Computed values

Task: estimate the HISS result for a •Si≡C3 center with O added close to the SiO$_2$/4H-SiC{0001} interface (in the 4H-SiC, 0.8 Å away from interface 1 with SiO$_2$, Si face (0001)) (remark: one site in one model; shallow levels aren't counted; a lower structure may be missing; the passivant also bonds to other atoms; the defect moves or rebonds away from this site).
Answer: lowest-formation-energy charge state with the Fermi level at the valence band edge of 4H-SiC 1 e and stable charge state at the CBM of 4H-SiC -1 e